{"compound": "gas-phase reaction SiH3(NEtMe) → SiH4 + MeN=CHMe", "method": "ωB97M-V//PBE0-D3(BJ)", "remark": "not checked against measurements", "reaction enthalpy at 298 K [kJ/mol]": 115.8, "Gibbs energy of reaction at 298 K and 1 bar [kJ/mol]": 75, "Gibbs energy of reaction at 500 K and 1 bar [kJ/mol]": 46, "Gibbs energy of reaction at 700 K and 1 bar [kJ/mol]": 17}
{"compound": "regular In-O bonding site near the all-amorphous interface of Al2O3 on InGaZn4O7", "system": "2.0 Å into the amorphous InGaZn4O7 from interface 2, total charge 0, reaction: In-O + H2O → In-OH + H-O", "method": "r²SCAN+rVV10", "remark": "one path at one site in one model; not checked against measurements", "reaction energy (final less initial state) [eV]": 0.20}
{"compound": "amorphous Si3N4 with 4.3 NH2 and 4.3 NH per nm², carrying the product of Ru(chd)(CO)3 → Ru(chd)(CO)2* + CO", "system": "reaction Ru(chd)(CO)2* + H2 → RuH(CO)2(chd·H)* (and then RuC8H10O2 leaves to the gas), 1.16 nm² cell, gas at 10 Pa", "method": "transition-state theory on ωB97M-V//r²SCAN+rVV10", "remark": "not checked against measurements; its edge-sharing tetrahedra may be unusually reactive; one patch of a glass that a learned potential made; the slab has a lower form", "log10 of the rate constant of the reaction from the adsorbed state in s⁻¹ (250 °C)": 3.8}
{"compound": "4H-SiC", "space_group": "P63mc, hexagonal", "system": "Y on the Si site (YSi), 4H polytype, charge 0, spin 1/2, on the quasi-cubic site of Si, about Cs symmetry, nucleus: C with 4 Si at 1.86 to 1.90 Å, 2.72 Å from the atom with the most spin, mean of 2 alike", "method": "r²SCAN on HSE06 geometries", "remark": "in a test radical the isotropic part was over 25% off the all-electron value", "isotropic ¹³C hyperfine coupling a [MHz]": 16.3, "axial ¹³C hyperfine coupling b (A∥ = a + 2b) [MHz]": 6.92}